Computed values

We ran r2SCAN+rVV10 on GaO4ScZn [R3m] and found that its heat of formation is -2.63 eV per atom.
When Li2TiTeO6 [Pnn2] is calculated with r2SCAN+rVV10, the heat of formation is -2.24 eV per atom.
When Al2O5Ti [Cm] is calculated with r2SCAN, the heat of formation is -3.21 eV per atom. When Al2O5Ti (Cmcm) is measured, the formation enthalpy is -2625.5 kJ/mol (298 K).
We ran PBEsol on Pt3SnP [P4mm] and found that its heat of formation is -0.49 eV per atom.
When CaCu5-type Cu5La is calculated with r2SCAN+rVV10, the heat of formation is -0.13 eV per atom. When it is measured, the formation enthalpy is -75.7 kJ/mol (298 K).
When InMn2Pd4Sn [R-3m] is calculated with r2SCAN, the heat of formation is -0.55 eV per atom.
We ran r2SCAN on AlF4Li [C2/c] and found that its heat of formation is -3.64 eV per atom.
We ran r2SCAN on BaCu2Sn2 [I4/mmm] and found that its heat of formation is -0.36 eV per atom.